Simulation summary

When the reaction SnCl2(g) → SnCl2* (addition to dangling bonds; the Sn atom bridges the two sites) at neighbouring atoms of two dimers in one row (bare Ge and bare Ge) on 2×1-reconstructed clean Ge(001) (2.56 nm² surface cell) is calculated with r2SCAN+rVV10 (remark: the saddle may be that of another motion), the zero-point energy correction to the activation energy from the adsorbed state is -0.01 eV and the difference in zero-point energy between the transition state and the separated reactants is 0.02 eV. We ran r2SCAN+rVV10 on Hf(NMe2)4 adsorbed on fluorinated MgO(111), with 13.1 bridging F per nm² (molecularly adsorbed at 1.09 per nm²) (remark: not checked against measurements; a dense layer's value rather than a lone molecule's) and found that its adsorption energy, defined as E(adsorbate/surface) − E(surface) − E(free adsorbate) is -0.63 eV. When Al at an interstitial site in ordered ZnSe0.25S0.75 [P-43m] (atomically ordered alloy) is calculated with r²SCAN, the nearest-neighbour Al–S distance, charge state +3 is 2.24 Å and the nearest-neighbour Al–S distance, charge state -1 is 2.20 Å. When H2* → 2 H* on silicon-terminated tetragonal WSi2(112) precovered with 9.6 chlorine atoms per square nanometre (surface cell area 1.24 nm²) is calculated with harmonic transition-state theory on optB88-vdW//rev-vdW-DF2 (remark: the same calculation in rev-vdW-DF2 missed its lab check on clean surfaces' barriers; the surface itself rearranges; the layer rearranges into a lower form than its reference; the barrier may be far too high, as the path may not begin at the reactant's lowest pose; the saddle has no imaginary mode on a rigid slab; counts from the reactant's rearranged layer; the search may have missed a lower arrangement of the layer; may include a further rebuilding of the surface; DFT didn't follow the whole path), the log10(k_rev/s⁻¹) at 300 °C, per site at unit coverages is 6.7. We ran LDA on r2SCAN+rVV10 geometries on an isolated slab with 8 metal-atom layers built from bulk ferroelectric Pca21 ZrO2 in the (101) orientation (bulk P along [001], NH3 surface density of 3 per 37 Å² on each of the two faces) (remark: not checked against measurements; it may have no barrier to the lower form; sensitive to the arrangement of H; only metastable) and found that its difference in vacuum energy level, positively poled face minus negatively poled face is -1.05 eV. We ran HSE06 on r2SCAN geometries on an O atom (bonded to 2 In, 1 Ga and 1 Zn at 1.83 to 2.33 Å) in amorphous In-Ga-Zn oxide (In:Ga:Zn = 4:1:1) (defect-free, quenched sample 7) (remark: such values missed their lab check; a learned potential made the glass) and found that its NQCC C_Q for ¹⁷O is -3.28 MHz. When the ligand transfer F* + SiHCl(CH3)2 → Cl* + SiHF(CH3)2, which hands Cl to a top Y atom (originally bonded to 3 O and 3 F) on F-terminated bixbyite Y2O3(111) (3.1 F nm⁻²) (1.94 nm² surface cell) is calculated with HSE06-D3(BJ)//r2SCAN+rVV10 (remark: not checked against measurements; the reagent may bind far more strongly at the surface's O), the E_ads before reaction (negative = bound) is -0.77 eV. We ran ωB97M-V/SMD//B3LYP-D4 on aqueous-phase rupture of the Ta–N linkage in TaO(OH)2-NHTaO(OH)2, a molecular model of surface-oxidised tantalum nitride, by H2O2 whose O–O bond stays unbroken (3 extra explicit H2O, [etchant] = 1 M, incoming ligand coordinates to the metal first) (remark: this method missed its lab check; includes the metal's uptake of water; the metal may hold too few waters; forms with a further bridge, which can be much lower, were left out) and found that its product-complex free energy at 25 °C, referenced to the free reactants is -193.7 kJ/mol. When the ligand transfer F* + SiCl2(CH3)2 → Cl* + SiFCl(CH3)2, which hands Cl to a top Al atom (originally bonded to 5 F) on (11-20)-oriented α-AlF3 (1.39 nm² surface cell) is calculated with r2SCAN+rVV10, the Bader charge of the reacting Al atom at the transition state is 2.63 e, the Bader charge of the reacting F atom at the transition state is -0.91 e, the Bader charge of the reacting Si atom at the transition state is 2.93 e and the Bader charge of the reacting Cl atom at the transition state is -0.74 e. We ran r2SCAN on r2SCAN+rVV10 geometries on 2H-phase WS2 (P63/mmc) with 2.08% Cl-for-S substitution (dopant concentration 7.7×10²⁰ cm⁻³) (bulk, supercell with neutral dopants, fixed undoped r2SCAN+rVV10 lattice, Wyckoff site symmetry 3m, spin-orbit coupling omitted) (remark: not checked against measurements; another form is close in energy, and other methods may prefer it) and found that its E(lowest split CBM level, doped) − E_CBM(undoped) is -0.188 eV, its spectral weight of the lowest level of the split conduction band edge is 28 %, its ΔEC on doping, 2nd-lowest sublevel of the split edge is -0.091 eV, its spectral weight of the second-lowest CBM-derived level is 14 %, its shift of the third-lowest component of the split CBM relative to the undoped CBM is -0.038 eV and its spectral weight of the third-lowest level of the split bottom of the conduction band is 27 %. When a defect pair of a Si monovacancy and a P substitutional on Si in 4H-carborundum (hexagonal and quasi-cubic Si sites, net spin 3 μB at charge 0 and 2 μB at charge -1, metastable configuration at charge -1) is calculated with HISS (remark: the spin is unsure; this method missed its lab check), the ε(0/-) − Ev is 2.22 eV and the Ec − ε(0/-) is 1.46 eV. We ran harmonic transition-state theory on rev-vdW-DF2 on C2H6* → 2 CH3* on Ir(100) (remark: this method missed its lab check on barriers; only an estimate, as no saddle converged) and found that its log10 k_fwd (s⁻¹) at 200 °C is -2.8, its log10 k_fwd (s⁻¹) at 300 °C is -0.3, its log10 k_fwd (s⁻¹) at 400 °C is 1.5, its log10(k_rev/s⁻¹) at 300 °C, per site at unit coverages is -1.4 and its log10 of the fraction of gas-phase collisions with the surface that lead to reaction at 300 °C is -11.8. When the (001) surface of NbP (niobium monophosphide) [I41md] (NbAs-type, 17.2 Å thick slab, relaxed (1×1) surface cell, cleaved between atomic layers 1.91 Å apart, one face Nb-terminated and the other P-terminated) is calculated with r²SCAN (remark: r2SCAN probably overstates the clean faces' magnetism; the clean faces are a reconstruction, which may need heat to form), the electron work function (on the side cut with Nb outermost) is 4.53 eV and the electron work function (on the side cut with P outermost) is 5.54 eV. When the second intermediate state on the reaction path for Si–O bond rupture by H3PO4 in water-solvated Si(OSiH3)(OH)2-OSiH3 (cluster model for SiO2) (4 further explicit waters, etchant at 1 mol/L, associative path; at this point: adduct) is calculated with B3LYP-D4/C-PCM, the internuclear distance of the scissile Si–O bond to the leaving group is 1.966 Å. We ran HISS on an Al vacancy near the interface of pseudomorphic Al0.25Ga0.75N on GaN(0001) (interface 2: N-polar GaN(000-1) in contact with Al0.25Ga0.75N, site 3.5 Å into Al0.25Ga0.75N with 4 N neighbours) (remark: one site in one model; a metastable level in HSE06; the defect moves or rebonds away from this site; a broken-symmetry spin state; the same calculation in HSE06 missed its lab check) and found that its thermodynamic charge transition level ε(+2/+1) referenced to the GaN valence band maximum is 0.33 eV. We ran B3LYP-D4/C-PCM on the aqueous oxidation of the Si-Si bond of SiH(OH)-SiH2 in the ring SiH(OH)(SiH2)3 (a cluster model of amorphous silicon) by HO2⁻ (microsolvated by 3 additional H2O, c(etchant) = 1 mol/L, oxidation in multiple steps) (remark: this method missed its lab check) and found that its increase in Gibbs energy at 25 °C across the pair of points setting the barrier in ωB97M-V is 36.5 kJ/mol. We ran r2SCAN on r2SCAN+rVV10 geometries on an F atom (bonded to Hf of the surface) of reacted MoF6 (split into F5Mo (on Hf and O) and F (on Hf)) on fluorinated monoclinic HfO2(001), with 7.6 bridging F per nm² (coverage 0.95 per nm²) (remark: one of several forms of this termination; the surface is metastable, as it has a lower form; other products may be lower) and found that its Bader atomic charge q(F) in the electronic ground state is -0.67 e, its Bader charge on F in the core-hole state, including the charge of the hole is 0.04 e and its screening electrons gained by the adsorbate with the core hole (Bader count, which overstates charge transfer) is 0.19. We ran HSE06 on substitutional copper (Cu_Ga) near the interface in an amorphous Al2O3-on-InGaZnO4 stack, both layers amorphous (depth in a-InGaZnO4 = 1.9 Å, relative to interface 1) (remark: one site in one model; a metastable level; includes a wider rearrangement of the stack; its depth differs with its charge) and found that its defect level (+1/0) above EV of a-InGaZnO4 is 1.21 eV. When a Zn atom (bonded to 5 O; to 4 O without the defect; 2.57 Å from the defect) at interstitial H (charge +1; as a hydroxyl; nearest metals Zn at 2.2 Å, Zn at 2.4 Å, Zn at 2.6 Å, Zn at 2.7 Å and In at 2.8 Å) in non-crystalline In-Zn oxide of metal composition In:Zn = 1:5 is calculated with LAK on r2SCAN geometries (remark: such values missed their lab check; a learned potential made the glass), the C_Q (e²qQ/h) of ⁶⁷Zn is -16.4 MHz. We ran HSE06 on a Pd substitutional on In in ordered In0.25Al0.75P [P-43m] (atomically ordered alloy) and found that its zero-phonon energy for electron capture at a centre of charge 0 is 1.33 eV, its Franck–Condon relaxation energy on electron trapping by the 0 charge state is 0.21 eV, its average phonon energy for electron capture in charge state 0 is 36 meV, its HR factor S, lower limit (e⁻ capture, charge state 0) is 5.7, its classical electron capture barrier ΔEb (initial charge 0) is 1.53 eV and its emission peak energy for radiative electron capture in charge state 0 is 1.12 eV. When the reaction Ni(Me-amd)2* + H* → Ni(Me-amd)* + HMe-amd* on Al/Ni-terminated NiAl(110) precovered with 11.0 H per nm² (1.64 nm² cell, HMe-amd: N,N'-dimethylacetamidine, Me-amd: N,N'-dimethylacetamidinate) is calculated with harmonic transition-state theory on rev-vdW-DF2 (remark: this method missed its lab check on clean surfaces' barriers; the barrier may be far too high, as the path may not begin at the reactant's lowest pose; the surface itself rearranges; the layer rearranges into a higher form than its reference, and a lower one may exist; the path's real top is probably higher; the barrier may be too low, as DFT didn't follow the whole path; a lower path may have been missed; only an estimate, as no saddle converged; may be too fast, as any rise to the separated fragments isn't counted), the log10 of the forward rate coefficient in s⁻¹ per surface site at 200 °C, for unit coverages of the reactants is -13.5, the log10 of the forward rate coefficient in s⁻¹ per surface site at 300 °C, for unit coverages of the reactants is -8.7 and the log10 of the forward rate coefficient in s⁻¹ per surface site at 400 °C, for unit coverages of the reactants is -5.4. We ran LC-ωPBE-D3(BJ)/SMD//B3LYP-D4 on the aqueous-phase hydrolysis of the Ti-O linkage by H3O⁺ in the Ti(OH)2F-OTi(OH)3 cluster representing TiO2 (explicit solvation by 3 extra waters, 1 molar etchant, hydrolytic mechanism) (remark: this method missed its lab check; includes the metal's uptake of water; the metal may hold too few waters; forms with a further bridge, which can be much lower, were left out) and found that its relative Gibbs energy of the pre-reactive complex (25 °C, separated reactants as zero) is -17.4 kJ/mol, its activation free energy ΔG‡ for breaking the Ti-O bond at 25 °C (referenced to infinitely separated reactants) is 22.7 kJ/mol and its product-complex free energy at 25 °C, referenced to the free reactants is 9.9 kJ/mol. We ran r2SCAN+rVV10 on wurtzite GaN alloyed with Sr and Sn at 16.7% and 16.7% of the cation sites, respectively (σ = 0, single SQS configuration, Ga32Sr8Sn8N48) and found that its average effective coordination number of N is 3.4 and its average bond length of N is 1.992 Å. When an O atom (bonded to 1 In, 1 Ga and 1 Zn at 1.83 to 2.17 Å) in amorphous In-Ga-Zn oxide (In:Ga:Zn = 1:3:2) (defect-free, quenched sample 6) is calculated with HSE06 on r2SCAN geometries (remark: such values missed their lab check; a learned potential made the glass), the NQCC C_Q for ¹⁷O is 5.60 MHz.